DFT results

| Formula | System | Theory | Remark | Result |
|---|---|---|---|---|
| amorphous Al2O3 bearing 7.2 OH groups per square nanometer | Al atom (in C6H19AlN3; bonded to 3 N, and to O of the surface) of reacted Al(NMe2)3 (turned into C6H19AlN3 (with H from the slab, on Al and O)), coverage 0.90 per nm² | r2SCAN ΔSCF on r2SCAN+rVV10 geometries | its lab check passed, but had no case like this; one small patch, and a learned potential made the glass; the surface is metastable, as it has a lower form; other products may be lower | Al 2p3/2 binding energy shift relative to the substrate peak 0.06 eV; ΔBE_initial(Al 2p3/2) vs. substrate peak 0.09 eV; Al 2p3/2 final-state shift vs. the substrate line -0.03 eV |
| partially F-terminated AlN(0001) (three F to every four top Al atoms) | surface Al atom (bonded to 3 N, and to Cl of the adsorbate; 1.7 Å below the adsorbate-free surface's top heavy atom) beside reacted AlMe2Cl (split into C2H6Al (on Al and F) and Cl (on Al)), coverage 1.00 per nm² | r2SCAN ΔSCF on r2SCAN+rVV10 geometries | its lab check passed, but had no case like this; the slab has an unscreened polarization field; the slab's own field lowers the top's lines by roughly 0.55 eV against the substrate's; other products may be lower | Al 2p3/2 binding energy shift relative to the substrate peak -0.12 eV; ΔBE_initial(Al 2p3/2) vs. substrate peak -0.26 eV |
| clean (110)-oriented NiAl surface | surface Al atom (bonded to 6 Ni and 2 Al, and to O of the adsorbate; 0.2 Å above the adsorbate-free surface's top heavy atom; one of 2 alike) beside intact adsorbed Ti(OMe)4, coverage 1.08 per nm² | RPBE ΔSCF on r2SCAN+rVV10 geometries | its lab check passed, but had no case like this | Al 2p3/2 binding energy shift relative to the substrate peak 0.43 eV |
| bare RuAl(110) | Al atom (in CH3AlCl; bonded to C and Cl, and to 2 Ru of the surface) of reacted AlMeCl2 (split into CH3AlCl (on Ru) and Cl (on Al and Ru)), coverage 1.00 per nm² | PBEsol ΔSCF on r2SCAN+rVV10 geometries | its lab check passed, but had no case like this; other products may be lower | Al 2p3/2 binding energy shift relative to the substrate peak 1.19 eV |